First-principles data

With r2SCAN, we obtain for B12 Ti13 (space group Cmmm, #65) a formation enthalpy of -0.75 eV/atom.
Calculations on O12 Pt2 Ru3 Zn1 (space group Cmm2, #35) with r2SCAN (remark: the magnetic order is undecided) yield a magnetic moment per atom of 0.11 μB/atom.
With r2SCAN, we obtain for Ca16 La7 O48 Sb8 Zn1 (space group P1, #1) an average volume per atom of 13.9 Å3/atom.
With G0W0 with spin-orbit coupling, we obtain for BaPb3S4 (space group Pm-3m) a calculated energy band gap of 0.81 eV.